Calculated properties

Calculations on thermal ALD of ZrSi2 on Si-terminated ZrSi2(021) (axes c < a < b) from ZrBr4, then SiH3Cl (doses: 10 Pa for 2 s then 100 Pa for 10 s, with 5 s purges) with a mean-field microkinetic model on optB88-vdW//rev-vdW-DF2 (worse than guessing on published processes) (remark: this model missed its lab check; some by-products' volatility is assumed) yield a lowest temperature of the ALD window (scanned from 50 to 400 °C) of 400 °C and a highest temperature of the ALD window (scanned from 50 to 400 °C) of 400 °C.
With a mean-field microkinetic model on RPBE//rev-vdW-DF2 (worse than guessing on published processes), we obtain for the thermal Rh ALD recipe on Rh(211) with Rh(HFAC)(CO)2 dosed first and HCOOH second (doses: 10 Pa for 2 s then 100 Pa for 10 s, with 5 s purges, hfac: hexafluoroacetylacetonate) (remark: this model missed its lab check; every site acts as a step edge in the model; the precursor already loosens a ligand as it lands; the model has no sink for the precursor's carbon, so any that stays limits growth) a lowest temperature of the ALD window (scanned from 50 to 400 °C) of 175 °C.
Calculations on thermal atomic layer deposition of Ir by sequential exposure of Ir(211) to (η⁵-C₅H₄Et)Ir(η⁴-1,5-C₈H₁₂) and N2H4 (doses: 10 Pa for 2 s then 100 Pa for 10 s, with 5 s purges, cod: 1,5-cyclooctadiene) with a mean-field microkinetic model on r2SCAN+rVV10//rev-vdW-DF2 (worse than guessing on published processes) (remark: this model missed its lab check; every site acts as a step edge in the model; the precursor already loosens a ligand as it lands; the model has no sink for the precursor's carbon, so any that stays limits growth; near this end, the cycles swing, perhaps falsely, and their mean is taken) yield a lowest temperature of the ALD window (scanned from 50 to 400 °C) of 400 °C.
Calculations on thermal ALD of MoSi2 with MoCl4 precursor followed by SiH2I2 co-reactant on MoSi2(10-11) (hexagonal phase, Si termination) (doses: 10 Pa for 2 s then 100 Pa for 10 s, with 5 s purges) with a mean-field microkinetic model on optB88-vdW//rev-vdW-DF2 (worse than guessing on published processes) (remark: this model missed its lab check; some by-products' volatility is assumed; saturation is unsure, as dense layers rebuild the surface; a dose's limit may be the assumed depth at some temperatures) yield a lowest temperature of the ALD window (scanned from 50 to 400 °C) of 350 °C and a highest temperature of the ALD window (scanned from 50 to 400 °C) of 400 °C.
Calculations on thermal ALD of Co on Co(0001) from CoCl2, then Si2H6 (doses: 10 Pa for 2 s then 100 Pa for 10 s, with 5 s purges) with a mean-field microkinetic model on r2SCAN+rVV10//rev-vdW-DF2 (worse than guessing on published processes) (remark: this model missed its lab check; growth may be false or begin too cold, as the functionals may put it too far downhill; some by-products' volatility is assumed) yield a lowest temperature of the ALD window (scanned from 50 to 400 °C) of 125 °C and a highest temperature of the ALD window (scanned from 50 to 400 °C) of 400 °C.
With a mean-field microkinetic model on optB88-vdW//rev-vdW-DF2 (worse than guessing on published processes), we obtain for thermal ALD of ruthenium films on the (0001) surface of ruthenium by successive exposures to (η5-C5H5)Ru(CO)2(C2H5), O2 and H2 (doses: 10 Pa for 2 s then 100 Pa for 10 s then 100 Pa for 10 s, with 5 s purges) (remark: this model missed its lab check; the model has no sink for the precursor's carbon, so any that stays limits growth) a lowest temperature of the ALD window (scanned from 50 to 400 °C) of 250 °C.